We ran r2SCAN on the (Al_Si + N_Si) complex in c-Si (q = 0, C3v) and found that its average N–Si bond length (3 bonds of the defect N, 64-site supercell, single k-point) is 1.986 angstrom, its Al-N bond distance at the defect in the 64-site cell with one k-point is 2.123 angstrom and its total magnetic moment (spin contribution) is 0 μ_B.